Relaxed structures from a DFT study of the reaction MoO2I2* → MoO2I* + I* on Mo(110) precovered with 5.3 I per nm²

They can include metastable forms and reference structures, such as a clean host or a free molecule. Learned potentials proposed many of the starting structures, and made any amorphous part.

A slab (I6Mo64), relaxed in rev-vdW-DF2 with the first 32 atoms held:
70
Lattice="10.9074 0 0 -3.6358 10.2836 0 0 0 25" pbc="T T F"
Mo 0 0 6
Mo 2.727 0 6
Mo 5.454 0 6
Mo 8.181 0 6
Mo -0.909 2.571 6
Mo 1.818 2.571 6
Mo 4.545 2.571 6
Mo 7.272 2.571 6
Mo -1.818 5.142 6
Mo 0.909 5.142 6
Mo 3.636 5.142 6
Mo 6.363 5.142 6
Mo -2.727 7.713 6
Mo 0 7.713 6
Mo 2.727 7.713 6
Mo 5.454 7.713 6
Mo 0.909 1.285 8.226
Mo 3.636 1.285 8.226
Mo 6.363 1.285 8.226
Mo 9.089 1.285 8.226
Mo 0 3.856 8.226
Mo 2.727 3.856 8.226
Mo 5.454 3.856 8.226
Mo 8.181 3.856 8.226
Mo -0.909 6.427 8.226
Mo 1.818 6.427 8.226
Mo 4.545 6.427 8.226
Mo 7.272 6.427 8.226
Mo -1.818 8.998 8.226
Mo 0.909 8.998 8.226
Mo 3.636 8.998 8.226
Mo 6.363 8.998 8.226
Mo 2.725 0.007 10.449
Mo 4.554 2.565 10.414
Mo 9.988 2.577 10.414
Mo 0.91 5.135 10.449
Mo 5.47 0.005 10.468
Mo 1.818 2.571 10.473
Mo 7.272 2.571 10.465
Mo 3.627 5.15 10.479
Mo 6.347 5.146 10.462
Mo 9.073 5.137 10.468
Mo -2.718 7.704 10.464
Mo 0 7.713 10.479
Mo 2.717 7.721 10.464
Mo 5.454 7.713 10.483
Mo -3.627 10.275 10.479
Mo 4.56 10.279 10.462
Mo 0.836 1.324 12.562
Mo 3.666 1.269 12.643
Mo 6.32 1.338 12.581
Mo 9.055 1.297 12.645
Mo 2.798 3.819 12.562
Mo 5.488 3.843 12.642
Mo 8.223 3.802 12.58
Mo -0.031 3.872 12.644
Mo -0.88 6.382 12.565
Mo 4.498 6.471 12.606
Mo 0.879 9.043 12.564
Mo 6.409 8.955 12.606
Mo 1.822 6.418 12.746
Mo 7.248 6.411 12.733
Mo -1.823 9.007 12.746
Mo 3.66 9.014 12.735
I 2.187 0.656 14.948
I 1.447 4.487 14.949
I 5.514 5.402 14.986
I -1.975 7.145 14.982
I 1.973 8.282 14.982
I 5.394 10.023 14.988
